DFT results

When an O atom (bonded to 2 In, 1 Ga and 1 Zn; 2.02 Å from the defect) at interstitial H (charge -1; as a hydroxyl; nearest metals Ga at 2.4 Å, Zn at 2.5 Å, Ga at 2.6 Å, Zn at 2.6 Å and Zn at 3.0 Å) in a-InGaZnO4 at a low density of 5.24 g/cm³ is calculated with HSE06 on r²SCAN geometries (remark: such values missed their lab check; a learned potential made the glass; metals trap two of the electrons, and in HSE06 such forms are almost never as stable as charge +1; includes a lasting rearrangement of the glass), the quadrupole coupling C_Q of ¹⁷O is -3.29 MHz.

We ran r²SCAN+rVV10 on bis(1-dimethylamino-2-propoxo)nickel adsorbed on α-cristobalite SiO2(101) with 4.9 single silanols per nm² (coverage 0.61 per nm², intact) and found that its shortest hydrogen bond (O-H···O, from the surface's H to the acceptor) is 1.54 Å, its largest change in C-O bond length on adsorption is 0.023 Å, its largest change in Ni-O bond length on adsorption is 0.020 Å and its largest change in Ni-N bond length on adsorption is 0.015 Å.

When an O atom (bonded to C, and to Ru of the surface; accepting an H bond from O) of intact adsorbed hexafluoroacetylacetone (enol) on bare Ru(0001) (coverage 0.99 per nm²) is calculated with r²SCAN ΔSCF on r²SCAN+rVV10 geometries (remark: its lab check passed, but had no case like this), the core-level O 1s binding energy (from the Fermi level, calibrated to one measured line) is 530.46 eV.